DFT results

CoSi4 (P3_121), elements: metals
functional: r2SCAN meta-GGA
lowest antisite pair formation energy: 2.16 eV

KZn2ScSe4 (P-3m1), elements: metals
functional: HSE06 hybrid DFT
lowest antisite pair formation energy: 1.76 eV

Sc5Si4 (Pnma), elements: metals
functional: r2SCAN meta-GGA
remark: another defect is cheaper
lowest antisite pair formation energy: 3.83 eV

NiAs-type PdTe
functional: r2SCAN meta-GGA
remark: another defect is cheaper
lowest antisite pair formation energy: 2.77 eV

RbAg2VSe3S (C2), elements: metals
functional: r2SCAN meta-GGA
lowest antisite pair formation energy: 1.13 eV

half-Heusler YPdSb, elements: metals
functional: r2SCAN meta-GGA
remark: another defect is cheaper
lowest antisite pair formation energy: 6.74 eV

SrMgRuSi2 (P4/nmm), elements: metals
functional: DFT (PBEsol)
lowest antisite pair formation energy: 1.16 eV

YAlAs2 (P3m1), elements: metals
functional: r2SCAN meta-GGA
lowest antisite pair formation energy: 0.64 eV

Co2Ni2Cu (I4/mmm), elements: metals
functional: r2SCAN meta-GGA
lowest antisite pair formation energy: 0.23 eV

Ta2FeCo5Be2 (P4/mbm), elements: metals
functional: r2SCAN meta-GGA
lowest antisite pair formation energy: 0.95 eV

CsAgZrTe2S (Pnma)
functional: r2SCAN+rVV10
remark: another defect is cheaper
lowest antisite pair formation energy: 1.82 eV

Hf2N2Te (P4_2/mmc), elements: metals
functional: r2SCAN meta-GGA
remark: another defect is cheaper
lowest antisite pair formation energy: 9.42 eV

LaCuSb2 (P4/nmm), elements: metals
functional: DFT (PBEsol)
lowest antisite pair formation energy: 3.44 eV

CsPd2Sb (Pmmn)
functional: r2SCAN+rVV10
lowest antisite pair formation energy: 1.93 eV

L10 VPt, elements: metals
functional: r2SCAN meta-GGA
lowest antisite pair formation energy: 1.54 eV

Ni20Ga3B6 (Fm-3m), elements: metals
functional: r2SCAN meta-GGA
lowest antisite pair formation energy: 0.94 eV

MoPt3 (C2/m), elements: metals
functional: DFT (PBEsol)
lowest antisite pair formation energy: 0.15 eV

Ni4Pd (Immm)
functional: r2SCAN meta-GGA
lowest antisite pair formation energy: 0.05 eV

half-Heusler ZrIrAs (F-43m), elements: metals
functional: r2SCAN meta-GGA
lowest antisite pair formation energy: 4.11 eV

NiGa2O4 (P4122), elements: metals
functional: r2SCAN+U
lowest antisite pair formation energy: 0.28 eV

TbMoSi (Pmmn), elements: metals
functional: r2SCAN meta-GGA
lowest antisite pair formation energy: 2.84 eV

LaMg2Ni9 (R-3m), elements: metals
functional: r2SCAN meta-GGA
lowest antisite pair formation energy: 0.81 eV

Ni3Pd2 (R-3m)
functional: r2SCAN meta-GGA
lowest antisite pair formation energy: -0.35 eV

FeAl3Si2 (Pbcn), elements: metals
functional: r2SCAN meta-GGA
lowest antisite pair formation energy: 0.30 eV